[SevenNet-l3i5 (machine-learned potential)] LuPdPb in P-62m: B0 = 85 GPa
[HSE06] trigonal Co2AuCu3Sn6 in P312, (11-20) surface plane, film 3.5 angstroms in thickness: workfunction = 4.62 eV
[HSE06] rhombohedral CdInPSe in R3m, (11-20) surface plane, film 4.2 angstroms in thickness: electron affinity (EA) = 3.43 eV
[vdW-DF2] orthorhombic TaMn2B4 in Immm, (010) surface plane, film 7.8 angstroms in thickness: magnetic moment per atom = 0.49 μB/atom
[PET-OMAD-S (machine-learned potential)] monoclinic ordered Cd0.6Hg0.4Se in Cm, neutral native Se interstitial, 30-atom supercell, referenced to the pure elements: defect formation energy = 1.35 eV
[r²SCAN] hexagonal Ta2AgAl3 in P63/mmc, (10-10) surface plane, film 9.0 angstroms in thickness: workfunction = 4.30 eV
[SCAN0] CuAgCdGeS2Se2 in C2 (remark: doubtful: it includes the strain energy of another functional's geometry): mixing enthalpy with respect to Fmm2 Cu2CdGeS2Se2 and Fmm2 Ag2CdGeS2Se2 = 2.121 meV/atom
[r²SCAN] NbRhP in Pnma: unit-cell edge length a = 6.348 Å, cell length b = 3.748 Å, unit-cell parameter c = 7.151 Å, calculated density = 8.852 g/cm^3, mean nearest-neighbor separation = 2.428 Å, avg. distance from P to its 9 NNs = 2.546 Å
[HISS] monoclinic Hf2Ti3VN6 in Pm: largest on-site spin moment = 2.143 Bohr magnetons
[SevenNet-l3i5 (machine-learned potential)] tetragonal Ag2CuSbTe4 in I-42m, (100) surface plane, film 15.5 angstroms in thickness: surface energy = 0.26 J/m²
[HSE03] orthorhombic Ni3PtTiSi3 in Cmm2 (remark: doubtful: it includes the strain energy of another functional's geometry): mixing enthalpy with respect to Cmm2 Ni4TiSi3 and Cmm2 Pt4TiSi3 = 46.61 meV/atom
[PBEsol] hexagonal Ca2RuGa3 in P63/mmc, (10-10) surface plane, film 4.7 angstroms in thickness: workfunction = 2.66 eV
[TM] tetragonal ordered Mg3In0.75Ga0.25 in P4/mmm, neutral In-on-Mg antisite (site 3 of 5), 32-atom supercell, referenced to the pure elements (remark: doubtful: it includes the strain energy of another functional's geometry): defect formation energy = -0.07 eV
[PBEsol] monoclinic Ga2AlBAs4 in Cm, C-on-As substitution (site 1 of 4), 1-in-36 replacement (remark: doubtful): substitution energy = 1.45 eV
[r²SCAN] rhombohedral MgLa2MoO6 in R-3, neutral O-site vacancy, 30-atom supercell: largest host-atom relaxation distance = 0.409 Å
[r²SCAN] trigonal BaBePH in P3m1, (11-20) surface plane, film 13.9 angstroms in thickness: calculated E_gap = 1.70 eV
[HSE06] tetragonal ordered Zr0.5Ti0.5O2 in I41md: ΔEf = -3.35 eV per atom [measured: ZrTiO4 (Pbcn): formation enthalpy = -2024.1 kJ/mol (298 K)]
[WC] Au2AgZn in P4/mmm, (110) surface, 10.4 Å film (remark: doubtful: it includes the strain energy of another functional's geometry): surface energy = 1.31 J/m²
[LDA] SrRh2As2 in I4/mmm, (100) surface, 4.0 Å film: electronic density of states near the Fermi level (within about 0.2 eV) = 1.052 states/eV per atom
[HSE06] Sr2RuH6 in Fm-3m, (111) surface, 13.0 Å film: ionisation energy = 4.12 eV
[r²SCAN] Y6CoBi2 in P-62m: ΔEf = -0.54 eV per atom
[r²SCAN] tetragonal BaRhIrSn2 in P4/nmm, neutral Ir-on-Rh antisite, 30-atom supercell, referenced to the pure elements: defect formation energy = 0.44 eV
[AM05] wurtzite BP in P63mc, neutral P interstitial, 36-atom cell, B-rich (remark: doubtful: it includes the strain energy of another functional's geometry): defect formation energy = 7.69 eV
[PBEsol] In2Se5 in I4/m: average volume per atom = 26.6 Å³ per atom